lithium uranium plutonium bromide (Li₂UPuBr₈) [No. 10] / r2SCAN+U / local magnetic moment on U: 2.75 Bohr magnetons / local magnetic moment on Pu: 4.82 Bohr magnetons
Ti6IrPd [I4/mmm] / r²SCAN / EFG Vzz (Pd): -5.54 ×10²¹ V/m² / EFG asymmetry parameter η at the Pd site: 0.00 / modulus of the palladium nuclear quadrupole coupling e²Qq/h: 88.5 MHz / highest Pd NQR frequency: 26.5 MHz
Sr-Ca-La compound Sr₃Ca₁₂La [No. 123] / r²SCAN / ⟨q_Bader⟩(Sr): 0.85 e / ⟨q_Bader⟩(Ca): 0.01 e / ⟨q_Bader⟩(La): -2.73 e
strontium gallium arsenide (SrGa₂As₂) [No. 10] / r²SCAN / shear modulus: 40.7 GPa / modulus of elasticity: 98.5 GPa / Poisson's ratio: 0.21 / ρ: 5.13 g/cc / bulk modulus of elasticity: 56.6 GPa / universal elastic anisotropy (AU): 0.64 [experiment: density = 5.175 g/cm³ (monoclinic, 200 K, X-ray density)]
orthorhombic perovskite ScTbO₃ / r²SCAN / second-order elastic constant C11: 347 GPa / second-order elastic constant C12: 128 GPa / second-order elastic constant C13: 132 GPa / second-order elastic constant C22: 244 GPa / second-order elastic constant C23: 116 GPa / second-order elastic constant C33: 305 GPa
Na₃Si₃N₅ [No. 2] / r²SCAN / energy offset between the first and second valence bands: 0.18 eV
yttrium tungsten oxide (Y₂WO₆) [No. 19] / r²SCAN / electron DOS mass mde: 4.5 m_e / conduction band effective density of states Nc at room temperature: 2.4e+20 cm⁻³ / E_CB2 − E_CB1: 0.00 eV / hole mass: 6.3 m_e / hole density-of-states effective mass: 7.2 m_e / effective density of states at the valence band edge at room temperature: 4.8e+20 cm⁻³
scandium ruthenium aluminum boride (Sc₂Ru₅AlB₂) [No. 127] / r²SCAN / ωp: 3.72 eV / root-mean-square Fermi velocity: 2.91 ×10⁵ m/s / ρλ: 12.3 ×10⁻¹⁶ Ω m² / ħω_p,min: 2.35 eV / maximum Drude plasma frequency: 5.52 eV / best-axis ρλ: 6.58 ×10⁻¹⁶ Ω m²
Rb₂CsI₂Br [No. 139] / r2SCAN shifted to the HSE06 gap + SOC / RI (long-wavelength limit): 1.68 / high-frequency relative permittivity: 2.81 / index of refraction n for 589 nm light: 1.71 / long-wavelength birefringence: 0.004 / optical anisotropy Δn (589 nm): 0.004 / Abbe number Vd: 29
Li3Y3ZrTe8 [R-3m] / r2SCAN+rVV10 / occupation n_4d per Y atom: 1.9 / occupation n_4d per Zr atom: 2.6 / occupation n_5s per Te atom: 1.7 / barycentre of the filled part of the Te 5s band referenced to the valence band edge Ev: -10.55 eV / occupation n_5p per Te atom: 4.7 / barycentre of the filled part of the Te 5p band referenced to the valence band edge Ev: -2.14 eV
gold scandium oxide (AuScO₃) [No. 65] / r²SCAN / K/G: 2.82 / vl: 5.59 km s⁻¹ / transverse sound velocity: 2.74 km s⁻¹ / average acoustic velocity: 3.08 km s⁻¹ / Debye temperature (ΘD): 392 K / lower limit of lattice thermal conductivity: 1.1 W/(m·K)
SbP₅ [No. 11] / r²SCAN / occupation n_5s per Sb atom: 1.9 / antimony 5s band centre (filled states only, Fermi level at zero): -9.13 eV / occupation n_5p per Sb atom: 2.7 / antimony 5p band centre (filled states only, Fermi level at zero): -4.17 eV / occupation n_3p per P atom: 3.4 / phosphorus 3p band centre (filled states only, Fermi level at zero): -4.64 eV